DFT results

Si(110) with a full layer of H, one on each top Si atom, etch step (*Si)(*SiH)2SiI + I(g) → (*SiH)2SiI2 + *Si• (I• breaking the Si-Si back bond), 1.25 nm² slab cell; HSE06-D3(BJ)//r2SCAN+rVV10 with a ωB97M-V cluster correction (remark: r2SCAN+rVV10 missed its lab check on barriers; semilocal DFT tends to lower or remove radicals' barriers; without the halogen atom's spin-orbit coupling); E_TS − E_separated reactants: 0.51 eV
dimerized Ge(100)-(2×1) with one OH at the same end of every dimer in the row and one H at the opposite end, etch step (*Ge)2(*GeH)Ge(OH) + HCl(g) → (*Ge)(*GeH)GeCl(OH) + *GeH (HCl breaking the Ge-Ge back bond), Ge centre, initial d(Ge–O) = 1.80 Å, d(Ge–Ge) = 2.44, 2.45, 2.52 Å, breaking the bond initially 2.45 Å long, 1.28 nm² cell; HSE06-D3(BJ)//r2SCAN+rVV10 with a ωB97M-V cluster correction (remark: r2SCAN+rVV10 missed its lab check on barriers; a higher saddle may lie on the way; a lower path may exist; the saddle covers only a later part of the step); energy of the transition state with respect to the infinitely separated reactants: 1.68 eV
x = 1.5 composition of a-SiOₓ modeled by Si44O66, reaction Si-O + HCl → Si-Cl + H-O of one molecule with one Si-O bond, scissile bond of 1.63 Å chosen to give a low-energy product, attacked Si center 4-fold coordinated by O, departing O 2-fold by Si with a bond angle of 153°; r2SCAN+rVV10 (remark: barely checked against measurements; the glass is a bond-switching model; probably about 0.2 eV too low, to judge by coupled cluster on molecules); energy of the activated complex relative to the free gas and the bare glass: 1.12 eV; activation energy relative to the molecule's lowest-energy state next to the bond: 1.22 eV
Si0.5Ge0.5(100)(2×1) with one Cl per dimer atom, etch step (*Ge)(*Si)GeCl2 + Cl(g) → (*Ge)GeCl3 + *Si• (Cl• breaking the Ge-Si back bond, from the Ge side; once the site has reacted with 1 Cl2), at a site where one Ge atom starts bonded to Cl at 2.18, Cl at 2.27, Si at 2.44, Ge at 2.53 Å, 1.22 nm² cell; HSE06-D3(BJ)//r2SCAN+rVV10 with a ωB97M-V cluster correction (remark: r2SCAN+rVV10 missed its lab check on barriers; includes the strain of a crowded layer; one random arrangement of the alloy; semilocal DFT tends to lower or remove radicals' barriers; the path was followed in a higher electronic state; the saddle may be that of another motion; without the halogen atom's spin-orbit coupling); E_TS − E_separated reactants: 0.01 eV
α-cristobalite SiO2(101) with 4.9 single silanols per nm², reaction O-Co(C5H5)* + H2S → O-Co(SH)* + CpH (co-reactant's ligand exchange; following O-H* + CoCp2 → O-Co(C5H5)* + CpH; the grafted Co is bonded to one O and one OH of the surface), 1.63 nm² cell; HSE06-D3(BJ)//r2SCAN+rVV10 (remark: r2SCAN+rVV10 missed its lab check on barriers; a higher saddle may lie on the way; a spin crossing wasn't calculated; its electronic state is in doubt; the reference surface isn't in its lowest form); E_TS − E(separated reactants): 0.14 eV
a-Si:H supercell of composition H12Si108 (hydrogen atomic fraction 10%), reaction Si-Si + HCl → Si-Cl + H-Si of one molecule with one Si-Si bond, for one 2.41 Å bond taken as typical, between an attacked Si with 4 Si nearest neighbours and a leaving Si with 4, at 90°, 107° and 118° to the bond; r2SCAN+rVV10 (remark: barely checked against measurements; a learned potential made the glass; other bonds change too; some cells of the glass have a lower form; probably about 0.2 eV too low, to judge by coupled cluster on molecules; the highest of 2 saddles); energy of the activated complex relative to the free gas and the bare glass: 0.53 eV
non-crystalline GeS2, reaction S-S + HCl → S-Cl + H-S of one molecule with one S-S bond, typical single bond, r = 2.06 Å, attacked S (1 S, 1 Ge), leaving S (1 S, 1 Ge, 95° to the bond); PBE0-D3(BJ) on r2SCAN+rVV10 geometries (remark: barely checked against measurements; a learned potential made the glass; other bonds change too; probably about 0.2 eV too low, to judge by coupled cluster on molecules; the highest of 2 saddles); energy of the activated complex relative to the free gas and the bare glass: 1.50 eV; activation energy relative to the molecule's lowest-energy state next to the bond: 1.70 eV
non-crystalline Al2SiO5, reaction Si-O + HCl → Si-Cl + H-O of one molecule with one Si-O bond, mean value for 2 representative bonds; PBE0-D3(BJ) on r2SCAN+rVV10 geometries (remark: barely checked against measurements; a learned potential made the glass; probably about 0.2 eV too low, to judge by coupled cluster on molecules; the search is unsure in glasses with a metal; many such bonds gave no path; the molecule may have easier ways to react; at some sites it includes a lasting rearrangement of the glass); energy of the activated complex relative to the free gas and the bare glass: 2.09 eV